First-principles data

formula  symmetry  theory  result
Ba2O8TeW  I-4  PBE  density 5.627 g/cm³; mean distance to the nearest neighbour 1.978 Å; lattice constant a 5.723 Å; lattice constant c 12.87 Å; mean distance from W to its 4 nearest neighbours 1.796 Å
Ga3O6Sc  R3  PBE  density 5.524 g/cm³; mean distance to the nearest neighbour 1.963 Å; mean distance from Sc to its 6 nearest neighbours 2.124 Å; mean distance from Ga to its 6 nearest neighbours 2.038 Å
Cd4O2S2SbY  P4/mmm  PBE  density 5.751 g/cm³; mean distance to the nearest neighbour 2.473 Å; lattice constant a 5.100 Å; lattice constant c 8.396 Å; mean distance from O to its 4 nearest neighbours 2.431 Å; mean distance from S to its 4 nearest neighbours 2.570 Å
Ag6AsNa3P5Sc3  P3  PBE  density 5.331 g/cm³; mean distance to the nearest neighbour 2.672 Å; lattice constant a 6.821 Å; lattice constant c 8.355 Å; mean distance from As to its 9 nearest neighbours 2.859 Å; mean distance from P to its 9 nearest neighbours 2.788 Å